* gaseous RhMeF, name: fluoro(methyl)rhodium: B2GP-PLYP-D3(BJ)//ωB97X-D3(BJ) (remark: not checked against measurements; spin-contaminated) vertical ionization energy 9.19 eV, vertical electron affinity 1.27 eV
* Mo(PF3)3 adsorbed on Si-terminated tetragonal MoSi2(112): rev-vdW-DF2 (remark: this method missed its lab check) formation energy (against Mo(s), HF(g), PH3(g) and H2(g)) -7.40 eV
* SiBrCl3* → SiBrCl2* + Cl* on the Si-terminated C54-TiSi2(111) surface: optB88-vdW//rev-vdW-DF2 (remark: not checked against measurements) reaction energy (each species adsorbed separately) -0.70 eV
* scandium-doped AlN, rocksalt phase, doping level 4.17% of cation sites, stress-free, one quasi-random Al46Sc2N48 cell: r2SCAN+rVV10 volume per cation site 16.71 Å³
* free-standing 2H-WTe2 monolayer with Re at the W site: dielectric-dependent range-separated hybrid r2SCAN (remark: such values missed their lab check) transition level above valence band (+1/0) 0.98 eV, transition level below conduction band (+1/0) 0.92 eV, transition level relative to the vacuum level (+1/0) -4.22 eV, transition level above valence band (0/-1) 1.59 eV, transition level below conduction band (0/-1) 0.31 eV, transition level relative to the vacuum level (0/-1) -3.61 eV
* bare Ru(0001), O atom (in C6H5CoO; bonded to C, and to Ru of the surface) of reacted CoCp(CO)2 (split into C6H5CoO (on Ru) and CO (on Ru)), coverage 0.99 per nm²: RPBE ΔSCF on r2SCAN+rVV10 geometries (remark: its lab check passed, but had no case like this; other products may be lower) core-level O 1s binding energy (from the Fermi level, calibrated to one measured line) 530.90 eV
* HfO2/SiO2 on strained Si0.75Ge0.25(001) with the in-plane lattice constant of Si, Si atom (bonded to 3 Si at 2.34 to 2.35 Å and 1 Ge at 2.41 Å; 2.4 Å from the defect's centre; 6.0 Å into the Si0.75Ge0.25 from the Si0.75Ge0.25/SiO2 interface at the channel's lower face) at interstitial H (charge -1; 7.5 Å into the Si0.75Ge0.25 from the Si0.75Ge0.25/SiO2 interface at the channel's lower face) in a stack: r2SCAN ΔSCF on HSE06 geometries (remark: atoms' shifts narrowly missed their lab check; one small model of the interface; the alloy is an ordered stand-in; the frozen core made Si's shifts 12% too large in test molecules) core-level Si 2p binding-energy shift (relative to the same atom without the defect) -0.30 eV
* gas-phase ligand exchange between NbBr5 and Al(CH3)3 to form Nb(CH3)Br4 and Al(CH3)2Br: ωB97X-D3(BJ) Nb-C distance (new bond in the first product) 2.14 Å, Nb-C Mayer bond order (new bond in the first product) 1.14, Hirshfeld charge on the Nb in the first product 0.66 e, Al-Br distance (new bond in the second product) 2.27 Å, Al-Br Mayer bond order (new bond in the second product) 1.12, Hirshfeld charge on the Al in the second product 0.55 e